Calculated properties

PBE predicts that In1 O8 Sc1 Ta2 (Cm, No. 8) (remark: doubtful: it includes the strain energy of another functional's geometry) has an E_mix (ref. ScTaO4 and InTaO4, both Cmc21) of 12.73 meV/atom.